Calculated properties

Formula	Symmetry	Case	experiment	Theory	Remark	Result
α-SnS	Pnma	(110) surface, 5.7 Å film	SnS (Pnma): ionisation energy 4.71 eV (single crystal, 300 K, XPS)	PBE	-	ionization energy 5.30 eV
Na5Cd2As3	I4/mmm	Ba substituting for Na (11-fold site), 20% Ba	-	WC	-	density of states within about 0.4 eV of the Fermi level 0.268 states/eV per atom
ZrHf$_{2}$Se$_{6}$	P$\bar{3}$m1	-	-	LDA	-	theoretical gap between filled and empty levels 0.060 eV
scandium(III) telluride	-	nanosheet	-	vdW-DF-cx	-	ionization energy 5.28 eV
AlInZnS$_{4}$	R3m	substitutional Sn on the In site, sublattice concentration 1/4	-	mBJ	doubtful: the moment doesn't fit the electron count, so bands are partly filled on this k-mesh	theoretical widest gap near the Fermi level 1.074 eV; theoretical gap between filled and empty levels 0.000 eV
NiPd	-	slab model of the (110) surface, approximately 9 Å thick, {100} in cubic notation, with platinum replacing the outermost palladium	-	WC	-	density of states within about 0.2 eV of the Fermi level 1.626 states/eV per atom; spin polarisation near the Fermi level -62.13 %; largest spin moment on one atom 0.825 μB
AlB2-type HfB2	P6/mmm	(11-20) surface, 7.8 Å film	-	LDA	doubtful: it includes the strain energy of another functional's geometry	surface energy 4.19 J/m²
(10$\bar{1}$0) Sr$_{2}$BaO$_{3}$ surface	P$\bar{3}$m1	12.8-Å-thick slab	-	HSE06@PBE	-	electron affinity 1.90 eV